- KBr<sub>2</sub> in C2/m, +3% equibiaxial strain in (100): r²SCAN E(ε) − E(0) 2.509 meV per atom, direction-averaged in-plane stress σ<sub>ip</sub> (positive for tension) 0.334 GPa
- cubic CdSe in F-43m, -1.2% equibiaxial strain in (110): PET-OMAD-S (machine-learned potential) E(ε) − E(0) 1.772 meV per atom, direction-averaged in-plane stress σ<sub>ip</sub> (positive for tension) -0.856 GPa
- CdLa3O in Pm-3m, +2% uniaxial strain along [110], other dimensions held: r²SCAN E(ε) − E(0) 3.650 meV per atom, uniaxial stress (tension positive) 2.179 GPa
- stannite Cu<sub>2</sub>HgSnSe<sub>4</sub> in I-42m, +1.5% axial strain along [110] at fixed cross-section: SevenNet-l3i5+D3(BJ) (machine-learned potential) E(ε) − E(0) 1.522 meV per atom, uniaxial stress (tension positive) 1.317 GPa
- Ga<sub>2</sub>AlTe<sub>3</sub> in C2/m, uniaxially strained by +1.2% along [010]: PET-OMat-S+D3(BJ) (machine-learned potential) E(ε) − E(0) 0.772 meV per atom, uniaxial stress (tension positive) 0.688 GPa
- AlB<sub>2</sub>N<sub>3</sub> in Cm, uniaxially strained by -2% along [100]: r²SCAN+rVV10 E(ε) − E(0) 3.049 meV per atom, uniaxial stress (tension positive) -5.334 GPa
- Mg2STe in P3m1, -3% uniaxial strain along [0001], other dimensions held: GGA-PBEsol E(ε) − E(0) 5.128 meV per atom, uniaxial stress (tension positive) -1.976 GPa
- Mg2AsP7 in P1, +1% biaxial strain in the (001) plane: r²SCAN E(ε) − E(0) 1.455 meV per atom, direction-averaged in-plane stress σ<sub>ip</sub> (positive for tension) 1.141 GPa
- hexagonal GeO<sub>2</sub>, +1.6% axial strain along [1-100] at fixed cross-section: mBEEF E(ε) − E(0) 1.134 meV per atom, uniaxial stress (tension positive) 0.086 GPa
- Hg3SeTe2 in I-4m2, -2.25% uniaxial strain along [100]: BEEF-vdW E(ε) − E(0) 1.765 meV per atom, uniaxial stress (tension positive) -0.708 GPa
- wurtzite ZnO in P63mc, -2.25% biaxial strain in the (10-10) plane, other dimensions held: Tersoff (force field) E(ε) − E(0) 12.45 meV per atom, direction-averaged in-plane stress σ<sub>ip</sub> (positive for tension) -7.795 GPa
- Mg2HfO4 in C2/m, -1.5% biaxial strain in the (100) plane: r²SCAN E(ε) − E(0) 4.822 meV per atom, direction-averaged in-plane stress σ<sub>ip</sub> (positive for tension) -4.055 GPa
- wurtzite BeS in P63mc, -1% biaxial strain in the (0001) plane: r²SCAN E(ε) − E(0) 2.299 meV per atom, direction-averaged in-plane stress σ<sub>ip</sub> (positive for tension) -2.482 GPa
- ZrSn<sub>2</sub>S<sub>2</sub>Se<sub>4</sub> in P3m1, uniaxially strained by +1.2% along [0001]: MACE-MPA-0+D3(BJ) (machine-learned potential) E(ε) − E(0) 0.331 meV per atom, uniaxial stress (tension positive) 0.361 GPa
- LiCuInAlTe<sub>4</sub> in I-4, uniaxially strained by +3% along [110]: r²SCAN E(ε) − E(0) 4.006 meV per atom, uniaxial stress (tension positive) 1.391 GPa
- beta-WB in Cmcm, uniaxially strained by -1.2% along [010]: PET-OMat-S (machine-learned potential) E(ε) − E(0) 1.862 meV per atom, uniaxial stress (tension positive) -4.635 GPa
- LiTlZrF6 in P312, +1.5% biaxial strain in the (0001) plane: BEEF-vdW E(ε) − E(0) 0.883 meV per atom, direction-averaged in-plane stress σ<sub>ip</sub> (positive for tension) 0.711 GPa
- ZrAgGa<sub>2</sub> in P4/mmm, +3% equibiaxial strain in (001): SOGGA (remark: doubtful) E(ε) − E(0) 15.19 meV per atom
- w-BN, uniaxially strained by -4.5% along [11-20]: rSCAN E(ε) − E(0) 40.06 meV per atom, uniaxial stress (tension positive) -50.08 GPa
- Be<sub>2</sub>Zn<sub>2</sub>TeSe<sub>3</sub> in Pm, +1% equibiaxial strain in (100): r²SCAN+SOC E(ε) − E(0) 1.912 meV per atom, direction-averaged in-plane stress σ<sub>ip</sub> (positive for tension) 1.420 GPa
- HfZrS<sub>4</sub> in P-3m1, +1.5% equibiaxial strain in (0001): rev-vdW-DF2 E(ε) − E(0) 4.808 meV per atom, direction-averaged in-plane stress σ<sub>ip</sub> (positive for tension) 2.290 GPa
- zinc-blende BP in F-43m, uniaxially strained by -2% along [110]: r²SCAN+D3(BJ)-ATM E(ε) − E(0) 6.107 meV per atom, uniaxial stress (tension positive) -8.597 GPa
- CaMgSe<sub>2</sub> in P4/mmm, -1.5% (100) biaxial strain, out-of-plane dimension fixed: PBEsol+D3 E(ε) − E(0) 4.874 meV per atom, direction-averaged in-plane stress σ<sub>ip</sub> (positive for tension) -2.367 GPa
- HgSc4As4Se in R3m, -3% axial strain in the [11-20] direction: SevenNet-l3i5 (machine-learned potential) E(ε) − E(0) 1.135 meV per atom, uniaxial stress (tension positive) -0.439 GPa